First-principles data

Formula	Case	Theory	Remark	Result
bare rutile TiO2(110)	surface Ti atom (bonded to 5 O, and to F of the adsorbate; 1.2 Å below the adsorbate-free surface's top heavy atom; one of 2 alike) beside reacted MoF6 (split into F4MoO (with O from the slab, on O and Ti) and 2 × F (on Ti)), coverage 0.87 per nm²	PBEsol ΔSCF on r²SCAN+rVV10 geometries	its lab check passed, but had no case like this; other products may be lower; less sure for a transition metal in a compound	Ti 2p3/2 binding energy shift relative to the substrate peak -0.05 eV
clean TiN(100) slab	surface Ti atom (bonded to 5 N, and to Br of the adsorbate; level with the adsorbate-free surface's top heavy atom; one of 4 alike) beside intact adsorbed SiBr4, coverage 0.86 × 10¹⁴ cm⁻²	RPBE ΔSCF on r²SCAN+rVV10 geometries	its lab check passed, but had no case like this; partly dissociated, with a bond stretched by over 18%; at best metastable, as a reacted form is lower	Ti 2p3/2 binding energy shift relative to the substrate peak 0.15 eV
(001) facet of monoclinic-phase HfO2, fluorinated to 7.6 bridging F per nm²	Ti atom (bonded to 4 Cl, and to O of the surface) of intact adsorbed TiCl4, coverage 0.95 × 10¹⁴ cm⁻²	PBEsol ΔSCF on r²SCAN+rVV10 geometries	not checked against measurements; one of several forms of this termination; the surface is metastable, as it has a lower form; less sure, as electrons probably drifted into a level that the hole pulls down; less sure for a transition metal in a compound	Ti 2p3/2 core-level shift with respect to Ti bound to 4 Cl atoms in gaseous TiCl4 -1.02 eV
bare TiSi2 (001) substrate (C54 phase)	surface Ti atom (bonded to 8 Si, and to Cl and W of the adsorbate; level with the adsorbate-free surface's top heavy atom; one of 2 alike) beside reacted WCl6 (split into Cl3W (on Si and Ti) and 3 × Cl (on Ti)), coverage 0.64 × 10¹⁴ cm⁻²	r²SCAN ΔSCF on r²SCAN+rVV10 geometries	its lab check passed, but had no case like this; the thin slab distorts; the surface is metastable, as it has a lower form; other products may be lower	Ti 2p3/2 binding energy shift relative to the substrate peak 0.63 eV; initial-state Ti 2p3/2 chemical shift referenced to the substrate signal 0.91 eV; relaxation contribution to the Ti 2p3/2 chemical shift with respect to the substrate peak -0.28 eV